Calculated properties

When a Si DB (back bonds: 2 Ge, 1 O) near the HfO$_{2}$/SiO$_{2}$/Si$_{0.75}$Ge$_{0.25}$(001) interface (Si$_{0.75}$Ge$_{0.25}$ pseudomorphic to Si) (0.4 Å into the Si0.75Ge0.25 from interface 4, the lower (001) face of Si0.75Ge0.25 against SiO2, total charge 0, reaction: Si-H + H2O → Si-OH + H2) is calculated with HSE06 (remark: one path at one site in one model; more than one step, with one saddle converged; not checked against measurements), the TS energy vs. isolated neutral passivated site + H$_{2}$O(g) is 1.27 eV.

When a C dangling bond (backed by three Si) near the interface of SiO2 on the polar faces of 4H-SiC (0.8 Å into the 4H-SiC from interface 2, the C face, (000-1), of 4H-SiC against SiO2, total charge 0, reaction: C-H + H2O → C-OH + H2) is calculated with r2SCAN+rVV10 (remark: one path at one site in one model; not checked against measurements), the TS energy vs. isolated neutral passivated site + H$_{2}$O(g) is 5.69 eV and the energy of the final configuration relative to an isolated uncharged passivated centre and one H$_{2}$O molecule in vacuum is 2.04 eV.